Computed values

DFT-r2SCAN run on Mn2Au2OS3 [P-6m2] finished: average volume per atom = 18 A^3/atom
DFT-r2SCAN run on W2N [P63/mmc] finished: average volume per atom = 12 A^3/atom
r²SCAN+U run on Ni3CoO4 [R-3m] finished: average volume per atom = 9 A^3/atom
DFT-r2SCAN run on SnGe2 [P-3m1] finished: average volume per atom = 27 A^3/atom